First-principles data

formula, system, method, remark, result
β-Si3N4(0001) with 6.0 NH2 and 6.0 NH per nm², "reaction N-AlEt2* + NH3 + NH3 → N-AlEt(NH2)* + C2H6 + NH3 (co-reactant's ligand exchange; following N-H* + AlEt3 → N-AlEt2* + C2H6; the grafted Al is bonded to one N and two NH2 of the surface), 1.50 nm² cell", r²SCAN+rVV10, not checked against measurements; includes a rearrangement of the surface; other bonds change too, "energy of co-adsorbing both molecules before reaction, negative if bound -1.30 eV"
amorphous Al2O3 slab carrying 7.2 F atoms per nm² of surface, "etch step *AlF + *O + HF(g) + HF(g) → *AlF-F + *O-H + HF(g) (HF splitting its H-F bond over AlF and O, with a second HF as the proton's relay), site of one Al bound at the start to F at 1.78 Å plus O at 1.80, 1.88, 1.88 and 1.88 Å, in a 1.11 nm² cell", r²SCAN+rVV10, "not checked against measurements; one patch of a glass that a learned potential made; one site of one small amorphous model; the surface is metastable, as it has a lower form", energy change on co-adsorbing the two unreacted molecules (negative means bound) -2.21 eV; E(separated products) − E(separated reactants) -1.09 eV; energy of reaction from infinitely separated reactants to surface-bound products prior to desorption -2.01 eV
(0001) surface of GaN with three quarters of the topmost gallium atoms capped by NH2 and the remainder by NH3, "etch step *Ga + *NH2 + HF(g) + NH3(g) → *Ga-F + NH3(g) + NH3(g) (HF turning NH2 into NH3, with NH3 as the proton's relay), lateral cell area of 1.05 nm²", RPBE//r²SCAN+rVV10, not checked against measurements; the polar slab has an unscreened field, "total co-adsorption energy of the two molecules in the initial state, negative for binding -0.54 eV; E_rxn, isolated reactants to isolated products -1.54 eV; reaction energy ΔE = E(separated products) − E(separated reactants), best site found -1.54 eV; energy change from the separated reactants to the products as adsorbed, desorption not included 0.67 eV"
"fluorinated monoclinic ZrO2(001), with 7.5 bridging F per nm²", "etch step *ZrF2 + *O + HF(g) + HF(g) → *ZrF2-F + *O-H + HF(g) (HF splitting its H-F bond over ZrF2 and O, with a second HF as the proton's relay), periodic slab with a lateral area of 1.07 nm²", r²SCAN+rVV10, not checked against measurements, energy change on co-adsorbing the two unreacted molecules (negative means bound) -1.58 eV; E(separated products) − E(separated reactants) -1.53 eV; energy of reaction from infinitely separated reactants to surface-bound products prior to desorption -2.15 eV; desorption energy of the gas-phase product 0.62 eV
"a-SiO2 surface, OH coverage 4.1 nm⁻²", "etch step (*O)2SiF2 + HCl(g) + H2O(g) → (*O)SiClF2 + *OH + H2O(g) (HCl breaking the Si-O back bond, with H2O as the proton's relay; once the site has reacted with 1 HF), 1.45 nm² cell, Si site starting with 1.57 and 1.58 Å bonds to F and 1.59 and 1.61 Å bonds to O", RPBE//r²SCAN+rVV10, "not checked against measurements; a proton is already shared or passed in the adsorbed state; one patch of a glass that a learned potential made; one site of one small amorphous model; the surface is metastable, as it has a lower form", "total co-adsorption energy of the two molecules in the initial state, negative for binding -0.41 eV"
Ge(100)-2×1 with the dangling bond of every dimer atom saturated by one H, "etch step (*Ge)Ge(OH)3 + H2O(g) + NH3(g) → *GeH + Ge(OH)4(g) + NH3(g) (H2O breaking the last Ge-Ge back bond, with NH3 as the proton's relay; once the site has reacted with 2 H2O), periodic slab with a lateral area of 1.28 nm²", HSE06-D3(BJ)//r²SCAN+rVV10 with a ωB97M-V cluster correction, not checked against measurements, energy change on co-adsorbing the two unreacted molecules (negative means bound) -0.95 eV
OH-terminated Si(111) (one OH per top-layer Si), "etch step (*Si)3Si(OH) + HF(g) + H2O(g) → (*Si)2SiF(OH) + *SiH + H2O(g) (HF breaking the Si-Si back bond, with H2O as the proton's relay), periodic slab with a lateral area of 1.15 nm²", r²SCAN+rVV10, not checked against measurements, energy change on co-adsorbing the two unreacted molecules (negative means bound) -1.79 eV; E(separated products) − E(separated reactants) -0.85 eV; energy of reaction from infinitely separated reactants to surface-bound products prior to desorption -1.44 eV; desorption energy of the gas-phase product 0.59 eV
"Si0.5Ge0.5(100)-(2×1), with one H on each dimer atom", "etch step (*Ge)(*Si)(*SiH)Ge(OH) + H2O(g) + H2O(g) → (*Ge)(*Si)Ge(OH)2 + *SiH2 + H2O(g) (H2O breaking the Ge-Si dimer bond, with a second H2O as the proton's relay), at the Ge that starts bonded to O at 1.81, Si at 2.40, Si at 2.48 and Ge at 2.45 Å, whose 2.48 Å bond breaks, 1.22 nm² cell", RPBE//r²SCAN+rVV10, not checked against measurements; one random arrangement of the alloy, energy change on co-adsorbing the two unreacted molecules (negative means bound) -0.10 eV; E(separated products) − E(separated reactants) 0.23 eV; energy of reaction from infinitely separated reactants to surface-bound products prior to desorption 0.13 eV; desorption energy of the gas-phase product 0.10 eV
"amorphous Si2N2O terminated with 1.7 NH2, 3.4 OH and 3.4 NH groups per nm²", "etch step (*NH)2(*O)Si(OH) + HF(g) + H2O(g) → (*NH)(*O)SiF(OH) + *NH2 + H2O(g) (HF breaking the Si-N back bond, with H2O as the proton's relay), fourfold-coordinated Si, initially 1.62/1.66 Å from its O neighbors and 1.70/1.73 Å from its N neighbors, 1.73 Å bond dissociates, 1.18 nm² simulation cell", r²SCAN+rVV10, "not checked against measurements; one patch of a glass that a learned potential made; one site of one small amorphous model; the surface is metastable, as it has a lower form", energy change on co-adsorbing the two unreacted molecules (negative means bound) -1.68 eV